AuCuCs2Cl2Br4 (I4/mmm, No. 139), neutral cesium-site vacancy, 30-atom cell, from the pure elements by r2SCAN meta-GGA → energy of formation 5.02 eV
ScMg7 (Fm-3m, No. 225), neutral magnesium self-interstitial, 64-atom cell, Sc-rich by DFT (PBEsol) → energy of formation 1.60 eV